First-principles data

Calculations on SrMg2InSn [I4mm] with PBEsol (remark: without LO-TO splitting) yield an ω_max(Γ) of 237 cm^-1. With r²SCAN+SOC, we obtain for GaY6As2 [P-62m, No. 189] a N(E) within ~0.2 eV of EF of 1.268 states/eV per atom. Calculations on Ga2CdZnCu2S6 [P1, No. 1] with r²SCAN+D4 yield a hole conductivity effective mass (directional harmonic mean) of 0.491 m_0 and a mixing energy relative to CuCdGaS3 and CuZnGaS3 in the Cm structure of -1.848 meV per atom. Calculations on a Bi-for-Si substitution (Bi(Si)) in copper metasilicate [Pmma, No. 51] (substituted fraction x = 1/6) with r²SCAN+rVV10 (remark: not the ground state) yield an a-axis length of 8.340 Å, a unit-cell parameter b of 2.926 Å, a lattice constant c of 4.762 Å, a mean distance between the dopant and its 4 nearest neighbours of 2.079 Å and a ΔV/V (per-atom volumes) of 3.722 %.